First-principles data

r2SCAN+rVV10//rev-vdW-DF2 run on reaction Rh(acac)(cod)* → Rh(cod)* + acac* on Rh(111) precovered with 11.4 Al per nm², 1.57 nm² cell, acac: acetylacetonate, cod: 1,5-cyclooctadiene (remark: the same calculation in rev-vdW-DF2 missed its lab check on clean surfaces' barriers; a bond is so stretched that an adsorbate may be little more than its pieces; the layer has a lower arrangement that the search missed; the search may have missed a lower arrangement of the layer; the slab's lower magnetic state isn't used) finished: forward barrier Ea,fwd, referenced to the adsorbed reactant = 0.13 eV
rev-vdW-DF2 run on reaction MoCp(CO)2(NO)* → MoCp(CO)2* + NO* on Mo(321) precovered with 10.8 O per nm², 1.67 nm² cell (remark: this method missed its lab check on clean surfaces' barriers) finished: forward barrier Ea,fwd, referenced to the adsorbed reactant = 0.72 eV, ETS relative to the gas-phase reactant = -2.40 eV